amorphous HfO2 surface bearing 6.7 OH groups per nm², (dimethylamino)dimethyl(octyl)silane adsorbed, 2.39 nm² cell by r²SCAN+rVV10 (remark: includes a rearrangement of the surface; one patch of a glass that a learned potential made) → dipole moment change per cell upon adsorption (positive end outward = positive) 0.29 e Å, zero-point energy correction to the adsorption energy 0.01 eV, molar entropy of adsorption (harmonic) at 250 °C and 1 bar -236 J/(mol K)
amorphous SiO2 surface bearing 4.1 OH groups per nm², reaction O-H* + HfCl4 → O-HfCl3* + HCl at a full inhibitor layer of octylphosphonic acid (bound by OctPO3H2 + OH* → PC8H18O3* + H2O; 4.1 per nm²), less one molecule per cell,, 1.45 nm² cell, gas at 10 Pa by transition-state theory on optB88-vdW//r²SCAN+rVV10 (remark: not checked against measurements; from a constrained structure, not a true saddle; one patch of a glass that a learned potential made; the reference layer relaxed to a lower form; the slab has a lower form; the top may be a constrained point on the way into the layer; with estimated vibrations) → lg(k/s⁻¹) for the reaction starting from the adsorbed state, 250 °C 7.2
clean Ru(0001) surface, bis(ethylcyclopentadienyl)ruthenium adsorbed on a full inhibitor layer of butyltrihydroxysilane (bound by Si(nBu)(OH)3 → SiC4H11O3* + ½ H2; 5.1 per nm²), less one molecule per cell,, 1.57 nm² cell by rev-vdW-DF2//r²SCAN+rVV10 (remark: not checked against measurements; the reference layer relaxed to a lower form) → non-dissociative adsorption energy (negative if bound) -0.53 eV
tungsten (110) surface with an ordered (2×1) oxygen adlayer in three-fold hollows at half-monolayer coverage, tricarbonyl(trimethylenemethane)ruthenium adsorbed, 1.13 nm² cell, gas at 10 Pa by transition-state theory on r²SCAN+rVV10 (remark: not checked against measurements; a bond of the adsorbed molecule is much longer than in the gas; a lower, reacted state exists) → log10 θ_eq of the intact molecule at 250 °C, neglecting reactions -4.5
pristine (100) surface of TiN, reaction Mo(CO)6 → Mo(CO)5* + CO* at a full inhibitor layer of 1-hexyne (bound by BuCCH → C6H9* + ½ H2; 5.6 per nm²), 1.78 nm² cell by r²SCAN+rVV10 (remark: not checked against measurements; from a constrained structure, not a true saddle; the inhibitors move aside, over an unknown barrier) → transition-state energy relative to the separated reactants 3.61 eV, ΔE_TS = E_TS(with inhibitor) − E_TS(without inhibitor), best site on each surface 4.69 eV
clean Cu(100) surface, HfCl4 adsorbed on a full inhibitor layer of butanethiol (bound by BuSH → C4H9S* + ½ H2; 5.9 per nm²), less one molecule per cell,, 1.01 nm² cell by optB88-vdW//r²SCAN+rVV10 (remark: not checked against measurements; the adsorbed precursor has a lower state, perhaps behind a barrier; the reference layer relaxed to a lower form) → non-dissociative adsorption energy (negative if bound) -0.59 eV